DFT results

| Compound | Space group | Method | Unit cell dimension a [Å] | Unit-cell parameter b [Å] | c [Å] | Crystal density [g/cc] | Mean NN distance [Å] | Shortest center-to-vertex distance in the Sc coordination polyhedron [Å] |
|---|---|---|---|---|---|---|---|---|
| orthorhombic intermetallic La3Sc | Imm2 | r2SCAN | 3.725 | 11.76 | 6.278 | 5.575 | 3.487 | 3.466 |